hexagonal ordered W0.75Mo0.25SeS (P-6m2)
functional: r2SCAN shifted to the HSE06 gap + spin-orbit coupling
calculated absorption onset relative to the band gap: 1.04 eV
direct absorption edge (α = 10 μm⁻¹): 2.10 eV
direct-transition absorption coefficient α(589 nm): 10 per μm
theoretical maximum power conversion efficiency of a 0.5 μm thick solar cell from direct absorption: 8.5 %